* monoclinic Pt₄Ge₂Bi₃ (C2/m): DFT-r2SCAN bulk resistivity times mean free path along the axis where the product is largest 33.3 ×10⁻¹⁶ Ω m²
* BaLaAgTe2S (Cmcm): r²SCAN+rVV10 mean atomic volume 30.8 Å³ per atom
* SrGa2Al2 (I4/mmm): DFT-r2SCAN incompressibility 61 GPa
* triclinic Zr₂ON₂ (P1): DFT-r2SCAN electron effective mass along an axis tilted 19 degrees from [101] 0.66 m_0, electron effective mass along an axis tilted 17 degrees from [101̄] 0.71 m_0, electron effective mass at 15° from the normal to the ac plane 0.81 m_0